Simulation summary

Compound; Symmetry; Case; Functional; Remark; Result
InAl2NP2; Imm2; point defect V_Al^0, 30-atom simulation cell; PBEsol; -; "total spin moment m_s of the cell 1 μ_B; largest local spin magnetic moment μ_spin 0.201 μ_B"
Y2Sc2GaN5; R3m; neutral Y vacancy (site 2 of 2), 30-atom cell; r²SCAN+D3(BJ); doubtful: the moment doesn't fit the electron count, so bands are partly filled on this k-mesh; "total spin moment m_s of the cell 2.32 μ_B; largest local spin magnetic moment μ_spin 0.344 μ_B"
BaAl2S2Se2; Cccm; point defect As_S, on 1 of 8 sublattice sites; r2SCAN; -; "total spin moment m_s of the cell 1 μ_B; largest local spin magnetic moment μ_spin 0.395 μ_B"
β-Ga2Se3; Cc; point defect Cr_Ga (site 2 of 2), on 1 of 12 sublattice sites; r2SCAN; -; "total spin moment m_s of the cell 3 μ_B; largest local spin magnetic moment μ_spin 2.973 μ_B"
Mn2B; I4/mcm; point defect Co_Mn, on 1 of 16 sublattice sites; HISS; doubtful; total spin moment m_s of the cell 43.84 μ_B
ordered YSc2.5Ga0.5N4; C222; point defect N_i^0, 32-atom simulation cell; WC; -; "total spin moment m_s of the cell 1 μ_B; largest local spin magnetic moment μ_spin 0.125 μ_B"
Fr2ZnF4; I4/mmm; S substituting for F (next to 1 Zn), 1 in 20; GAM; -; "total spin moment m_s of the cell 1 μ_B; largest local spin magnetic moment μ_spin 0.542 μ_B"
ordered In0.75Al0.25N; P3m1; point defect Zn_In (site 1 of 6), on 1 of 18 sublattice sites; r²SCAN+rVV10; doubtful; "total spin moment m_s of the cell 0.268 μ_B; largest local spin magnetic moment μ_spin 0.051 μ_B"
Ba2In2O5; Pmm2; point defect Cd_In (6-fold site), dopant: Cd, 25%; WC; doubtful; "total spin moment m_s of the cell 0.333 μ_B; largest local spin magnetic moment μ_spin 0.064 μ_B"
Bi2O2Se; I4/mmm; Gd substituting for Bi, 1 in 10; optPBE-vdW; -; "total spin moment m_s of the cell 7 μ_B; largest local spin magnetic moment μ_spin 6.760 μ_B"
NbRhNi4; F-43m; point defect Rh_Nb^0, 24-atom simulation cell; PBEsol; doubtful: two programs disagree under PBEsol; total spin moment m_s of the cell 3.603 μ_B
chalcopyrite CuAlSe2; -; point defect Sn_Se, on 1 of 16 sublattice sites; optB88-vdW; doubtful; "total spin moment m_s of the cell 0.220 μ_B; largest local spin magnetic moment μ_spin 0.085 μ_B"
M'-YTaO4; P2/c; N substituting for O (3-fold site), 12.5% N; r2SCAN; -; total spin moment m_s of the cell 1 μ_B
α-Li3N; -; point defect C_N, on 1 of 8 sublattice sites; LAK; -; "total spin moment m_s of the cell 1 μ_B; largest local spin magnetic moment μ_spin 0.389 μ_B"
ilmenite-type ZnSnO3; R-3; point defect Cd_Sn, dopant: Cd, 25%; MGGAC; -; "total spin moment m_s of the cell 1.998 μ_B; largest local spin magnetic moment μ_spin 0.287 μ_B"
ordered Mg0.25Hg0.125Zn0.625S; P3m1; point defect P_S (site 3 of 8), on 1 of 24 sublattice sites; r2SCAN; doubtful; "total spin moment m_s of the cell 0.210 μ_B; largest local spin magnetic moment μ_spin 0.060 μ_B"
Mg3BN3; P63/mmc; point defect Ti_Mg (3-fold site), on 1 of 24 sublattice sites; TASK; doubtful: the moment doesn't fit the electron count, so bands are partly filled on this k-mesh; "total spin moment m_s of the cell 1.812 μ_B; largest local spin magnetic moment μ_spin 1.201 μ_B"
P4N3Cl11; R3; point defect C_N, on 1 of 6 sublattice sites; vdW-DF2; -; "total spin moment m_s of the cell 1.001 μ_B; largest local spin magnetic moment μ_spin 0.350 μ_B"
In3Al4As7; Cm; point defect O_As (site 1 of 7), on 1 of 21 sublattice sites; r²SCAN+D4; doubtful: the moment doesn't fit the electron count, so bands are partly filled on this k-mesh; "total spin moment m_s of the cell 0.875 μ_B; largest local spin magnetic moment μ_spin 0.179 μ_B"
θ-Al2O3; -; point defect Ag_Al (6-fold site), on 1 of 12 sublattice sites; r2SCAN; -; "total spin moment m_s of the cell 2 μ_B; largest local spin magnetic moment μ_spin 0.784 μ_B"
Ba4Hf3S10; I4/mmm; point defect Bi_Hf (site 2 of 2), on 1 of 6 sublattice sites; LDA; doubtful; "total spin moment m_s of the cell 0.484 μ_B; largest local spin magnetic moment μ_spin 0.040 μ_B"
chalcopyrite CuGaS2; I-42d; point defect Na_Ga, on 1 of 8 sublattice sites; SOGGA; doubtful: the moment doesn't fit the electron count, so bands are partly filled on this k-mesh; "total spin moment m_s of the cell 0.545 μ_B; largest local spin magnetic moment μ_spin 0.041 μ_B"
SeS2; P1; point defect Sb_Se (site 1 of 2), on 1 of 12 sublattice sites; rVV10; -; "total spin moment m_s of the cell 1 μ_B; largest local spin magnetic moment μ_spin 0.269 μ_B"
Pb3Zr2TiO9; Cm; point defect Bi_Zr, on 1 of 6 sublattice sites; r²SCAN+rVV10; -; "total spin moment m_s of the cell 1 μ_B; largest local spin magnetic moment μ_spin 0.172 μ_B"